Computed values

When neutral V_W (next to 2 Se, 4 Te and 2 W) in a sheet of SeTe3W2 (36-atom cell, chemical potentials of the pure elements) is calculated with GGA-PBEsol, the defect formation enthalpy ΔHf is 2.1 eV. When neutral V_Ag in tetragonal Ag2BaMg6 (P4/mmm, #123) (36-atom cell, chemical potentials of the pure elements) is calculated with HSE (remark: doubtful: it includes the strain energy of another functional's geometry), the defect formation enthalpy ΔHf is 0.9 eV. When neutral Li_i in trigonal CoO6SeSr (P312, #149) (27-atom cell, chemical potentials of the pure elements) is calculated with r²SCAN (remark: doubtful: the reference from which the result counts may be unsound), the defect formation enthalpy ΔHf is -3.8 eV. We ran optB86b-vdW on neutral Sn_i in orthorhombic Br4Na2Sn (Cmmm, #65) (28-atom cell, chemical potentials of the pure elements) (remark: doubtful: it includes the strain energy of another functional's geometry) and found that its defect formation enthalpy ΔHf is 1.9 eV. When neutral V_Pt (site 2 of 5) in tetragonal In3MoPt12 (P4/mmm, #123) (32-atom cell, chemical potentials of the pure elements) is calculated with SCAN+rVV10 (remark: doubtful: it includes the strain energy of another functional's geometry), the defect formation enthalpy ΔHf is 1.6 eV. We ran GGA-PBEsol on neutral P_Ga (site 4 of 7) in monoclinic Ga7P3Sb4 (Cm, #8) (42-atom cell, chemical potentials of the pure elements) and found that its defect formation enthalpy ΔHf is 1.7 eV. When neutral V_Ca in trigonal Ca2Ga6La (P-31m, #162) (54-atom cell, chemical potentials of the pure elements) is calculated with LDA (remark: doubtful: it includes the strain energy of another functional's geometry), the defect formation enthalpy ΔHf is 3.4 eV. When neutral V_La (site 2 of 2) in tetragonal GeLa2MoO8 (I-4, #82) (24-atom cell, chemical potentials of the pure elements) is calculated with r²SCAN, the defect formation enthalpy ΔHf is 14.4 eV. When neutral Nb_Sc in tetragonal NbPd6Sc (P4/mmm, #123) (32-atom cell, chemical potentials of the pure elements) is calculated with rMS-RPBEl (remark: doubtful: it includes the strain energy of another functional's geometry), the defect formation enthalpy ΔHf is 2.8 eV. We ran GGA-PBEsol on neutral V_C (site 2 of 2) in tetragonal C3W4 (I4/mmm, #139) (35-site supercell, μ_C at the C-rich limit) and found that its defect formation enthalpy ΔHf is -0.3 eV. We ran HSE on neutral H_i in orthorhombic AsBiCd2O6 (Cmc21, #36) (40-atom cell, chemical potentials of the pure elements) (remark: doubtful: it includes the strain energy of another functional's geometry) and found that its defect formation enthalpy ΔHf is 1.4 eV. When neutral V_Zn in tetragonal Ge2Rh4Zn (P4/mmm, #123) (28-atom cell, chemical potentials of the pure elements) is calculated with r²SCAN, the defect formation enthalpy ΔHf is 1.2 eV. When a neutral O vacancy (next to 5 Li and 1 Ta) in Li3TaO4 (C2/m) (48-atom cell, from the pure elements) is calculated with MACE-MPA-0 (machine-learned potential), the defect formation enthalpy ΔHf is 5.4 eV. We ran HSE on neutral V_Fe (next to 8 Fe) in rhombohedral CoFe6 (R-3m, #166) (28-site supercell, μ_Co at the Co-rich limit) (remark: doubtful: it includes the strain energy of another functional's geometry) and found that its defect formation enthalpy ΔHf is 0.6 eV. When neutral Na_Bi in rhombohedral BiNaO6Sc2 (R3, #146) (40-atom cell, chemical potentials of the pure elements) is calculated with rev-vdW-DF2 (remark: doubtful: it includes the strain energy of another functional's geometry), the defect formation enthalpy ΔHf is 5.3 eV. We ran HSE on neutral He_i in tetragonal Ca5Ge3 (I4/mcm, #140) (32-site supercell, μ_Ge at the Ge-rich limit) (remark: doubtful: it includes the strain energy of another functional's geometry) and found that its defect formation enthalpy ΔHf is 0.5 eV.